Calculated properties

According to ωB97M-V/SMD//B3LYP-D4, the reaction intermediate of Si–O bond cleavage by OH⁻ ions in water for Si(CH3)(OH)2-OSiH3, a molecular cluster representing low-k SiCOH (4 further explicit waters, etchant at 1 mol/L, associative path; at this point: adduct) has a WBI(Si–O_leaving) of 0.46, an IAO net charge q(Si) of the central atom of 1.76 e and an IAO charge on the leaving O of -1.02 e. At the ωB97M-V/SMD//B3LYP-D4 level, transition state 3 of H3O⁺-promoted hydrolytic cleavage of the Si-O bond in the SiO2 model cluster Si(OH)F2-OSiH3, aqueous (6 further explicit waters, etchant at 1 mol/L, associative path; at this point: H transfer) shows a WBI(Si–O_leaving) of 0.44, an IAO net charge q(Si) of the central atom of 1.96 e and an IAO charge on the leaving O of -0.93 e. According to ωB97M-V/SMD//B3LYP-D4, the intermediate in the aqueous cleavage of the Si-O bond of Si(CH3)3-OH (a cluster model of a low-k organosilicate) by water (helped by H3PO4) (3 further explicit waters, etchant at 1 mol/L, associative path; at this point: adduct) has a WBI(Si–O_leaving) of 0.29, an IAO net charge q(Si) of the central atom of 1.51 e and an IAO charge on the leaving O of -0.72 e. According to ωB97M-V/SMD//B3LYP-D4, the second intermediate in the aqueous cleavage of the Si-O bond of Si(OSi(OH)3)F2-OSi(OH)3 (a cluster model of SiO2) by acid hydrolysis with H3O⁺ (3 further explicit waters, etchant at 1 mol/L, associative path; at this point: adduct) has a WBI(Si–O_leaving) of 0.45, an IAO net charge q(Si) of the central atom of 2.02 e and an IAO charge on the leaving O of -0.85 e. At the ωB97M-V/SMD//B3LYP-D4 level, the third intermediate in the aqueous cleavage of the Si-O bond of SiF3-OZr(OH)3 (a cluster model of a silicate of Zr) by OH⁻ (3 further explicit waters, etchant at 1 mol/L, associative path; at this point: adduct) shows a WBI(Si–O_leaving) of 0.45, an IAO net charge q(Si) of the central atom of 1.93 e and an IAO charge on the leaving O of -0.83 e. According to ωB97M-V/SMD//B3LYP-D4, the second transition state in the aqueous cleavage of the Si-O bond of Si(CH3)(OH)2-OSiH3 (a cluster model of a low-k organosilicate) by H2O2 (keeping its O-O bond) (3 further explicit waters, etchant at 1 mol/L, associative path; at this point: H transfer) has a WBI(Si–O_leaving) of 0.40, an IAO net charge q(Si) of the central atom of 1.77 e and an IAO charge on the leaving O of -0.90 e. According to ωB97M-V/SMD//B3LYP-D4, the second transition state in the aqueous cleavage of the Si-O bond of Si(OH)2-O in the ring Si(OH)2O(SiH2O)3 (a cluster model of SiO2) by HF with H3PO4 (3 further explicit waters, etchant at 1 mol/L, its parts already together, associative path; at this point: Si-O breaks and H transfer) has a WBI(Si–O_leaving) of 0.40, an IAO net charge q(Si) of the central atom of 1.92 e and an IAO charge on the leaving O of -0.92 e. At the ωB97M-V/SMD//B3LYP-D4 level, the fourth intermediate in the aqueous cleavage of the Si-O bond of SiF3-OSn(OH)3 (a cluster model of a silicate of Sn) by OH⁻ (3 further explicit waters, etchant at 1 mol/L, associative path; at this point: adduct) shows a WBI(Si–O_leaving) of 0.43, an IAO net charge q(Si) of the central atom of 1.94 e and an IAO charge on the leaving O of -0.84 e. At the ωB97M-V/SMD//B3LYP-D4 level, the third transition state in the aqueous cleavage of the Si-O bond of SiF-O at a bridgehead of the cage Si(OSiH2O)3SiH (a cluster model of SiO2) by HF with H3O⁺ (3 further explicit waters, etchant at 1 mol/L, its parts already together, associative path; at this point: Si-O breaks) shows a WBI(Si–O_leaving) of 0.24, an IAO net charge q(Si) of the central atom of 2.00 e and an IAO charge on the leaving O of -0.86 e. According to ωB97M-V/SMD//B3LYP-D4, the second intermediate in the aqueous cleavage of the Si-O bond of SiF3-OSn(OH)3 (a cluster model of a silicate of Sn) by HF2⁻ (3 further explicit waters, etchant at 1 mol/L, associative path; at this point: adduct) has a WBI(Si–O_leaving) of 0.63, an IAO net charge q(Si) of the central atom of 2.06 e and an IAO charge on the leaving O of -0.86 e. According to ωB97M-V/SMD//B3LYP-D4, the second intermediate of the Si(OH)3–OSiH3 cluster (modelling SiO2) during acid hydrolysis of its Si–O bond with H3O⁺ in water (4 further explicit waters, etchant at 1 mol/L, associative path; at this point: adduct) has a WBI(Si–O_leaving) of 0.44, an IAO net charge q(Si) of the central atom of 1.89 e and an IAO charge on the leaving O of -0.85 e. At the ωB97M-V/SMD//B3LYP-D4 level, the third intermediate in the aqueous cleavage of the Si-O bond of SiF3-OSi(OH)3 (a cluster model of SiO2) by OH⁻ (4 further explicit waters, etchant at 1 mol/L, associative path; at this point: adduct) shows a WBI(Si–O_leaving) of 0.57, an IAO net charge q(Si) of the central atom of 1.93 e and an IAO charge on the leaving O of -1.05 e. According to ωB97M-V/SMD//B3LYP-D4, the third intermediate in the aqueous cleavage of the Si-O bond of SiF-O at a corner of the prism Si6O9, on the edge between its two triangles, whose other corners bear H (a cluster model of SiO2) by H3PO4 (3 further explicit waters, etchant at 1 mol/L, associative path; at this point: adduct) has a WBI(Si–O_leaving) of 0.41, an IAO net charge q(Si) of the central atom of 1.87 e and an IAO charge on the leaving O of -0.84 e. According to ωB97M-V/SMD//B3LYP-D4, TS2 of aqueous HF2⁻ etching of the Si-O bond in Si(CH3)(OH)2-OSiH3, a low-k organosilicate glass cluster (no further explicit waters, etchant at 1 mol/L, associative path; at this point: Si-O breaks) has a WBI(Si–O_leaving) of 0.22, an IAO net charge q(Si) of the central atom of 1.85 e and an IAO charge on the leaving O of -1.00 e. At the ωB97M-V/SMD//B3LYP-D4 level, the intermediate in the aqueous cleavage of the Si-O bond of Si(CH3)(OH)2-OH (a cluster model of a low-k organosilicate) by water (3 further explicit waters, in pure water, associative path; at this point: adduct) shows a WBI(Si–O_leaving) of 0.62, an IAO net charge q(Si) of the central atom of 1.78 e and an IAO charge on the leaving O of -0.85 e. At the ωB97M-V/SMD//B3LYP-D4 level, the third intermediate (INT3) in the aqueous cleavage of the Si-O bond of SiF3-OSiH3, a cluster model of SiO2, by the HF2⁻ anion (6 further explicit waters, etchant at 1 mol/L, associative path; at this point: adduct) shows a WBI(Si–O_leaving) of 0.41, an IAO net charge q(Si) of the central atom of 2.00 e and an IAO charge on the leaving O of -0.86 e.